First-principles data

r²SCAN+rVV10 gives the polar o-phase of HfO2 (Pca2₁) (polar-phase (011) in-plane lattice, ε_∥ = -3%, this phase in its lowest-energy epitaxial orientation) (remark: not checked against measurements) an energy relative to the polar orthorhombic Pca2_1 film of 0.0 meV per formula unit.